DFT results

Within r²SCAN+rVV10, tetragonal Al2SiTe [I-42d] (temperature: 300) is found to have a lattice thermal conductivity κ_L in the c direction at 300 K from the phonon BTE with the r2SCAN functional of 14.94 W/mK. monoclinic La2ThGeNb2O12 [C2/c] (temperature: 600) was studied in Boltzmann equation in r²SCAN, where its r²SCAN-calculated mean κ_ph at 600 K equals 1.46 W/mK, its lowest directional κ_L at 600 K (r2SCAN, phonon BTE) equals 1.37 W/mK, its r2SCAN Boltzmann-transport lattice thermal conductivity anisotropy (highest/lowest direction) at 600 K equals 1.16, its mean relative phonon linewidth at 600 K (BTE, r2SCAN) equals 6.16 % and its off-diagonal share of the lattice thermal conductivity at 600 K from r2SCAN Boltzmann transport equals 51.72 %.